DFT results

AlRuSc₂ in No. 225 by DFT (PBE) => formation energy -0.51 eV per atom
In₄Pt₅Sc₂ in No. 164 by r2SCAN meta-GGA => formation energy -0.87 eV per atom
Ag₂Se₃Ti in No. 42 by HSE06+D3 => formation energy -0.41 eV per atom
Tb5OsIr in Cc by r2SCAN meta-GGA => formation energy -0.52 eV per atom
TlSbSeS in Pm by r2SCAN+rVV10 => formation energy -0.39 eV per atom
CsLiMn2As2 in P4/nmm by r2SCAN+rVV10 => formation energy -0.66 eV per atom
alpha-CsSb in No. 19 by DFT (PBE) => formation energy -0.47 eV per atom
BBa₃O₆V in No. 4 by r2SCAN+U => formation energy -2.94 eV per atom
BaCdI₄ in No. 88 by r2SCAN+rVV10 => formation energy -1.37 eV per atom
B₂BaF₂O₃ in No. 4 by r2SCAN meta-GGA => formation energy -3.21 eV per atom
BiCuS2 in Pnma by HSE06+D3 => formation energy -0.36 eV per atom; vs lab value: formation enthalpy -138.2 kJ/mol (298 K, EMF)
CoO₆Pr₂Ti in No. 14 by r2SCAN+U => formation energy -3.18 eV per atom
CuLaP₂Zn in No. 156 by DFT (PBE) => formation energy -0.80 eV per atom
B₄Ge₃O₈S₄ in No. 1 by DFT (PBE) => formation energy -1.60 eV per atom
H₄NiSr₂ in No. 15 by r2SCAN meta-GGA => formation energy -0.54 eV per atom
BaSe₄Y₂ in No. 10 by HSEsol => formation energy -2.22 eV per atom
Ti3RhPt2Ge3 in Imm2 by r2SCAN meta-GGA => formation energy -0.89 eV per atom
Al₂PtRh in No. 4 by r2SCAN meta-GGA => formation energy -1.04 eV per atom
O₅Tl₄W in No. 82 by r2SCAN meta-GGA => formation energy -1.34 eV per atom
CsKCo2O5 in R-3m by r2SCAN meta-GGA => formation energy -1.33 eV per atom
As₂CuYZn in No. 156 by r2SCAN+rVV10 => formation energy -0.81 eV per atom
Bi₉Gd₂Mn₇ in No. 164 by r2SCAN+rVV10 => formation energy -0.25 eV per atom
HfNb6C in I4/mmm by r2SCAN+rVV10 => formation energy -0.22 eV per atom
NiFeVO4 in Pnma by r2SCAN+U => formation energy -1.79 eV per atom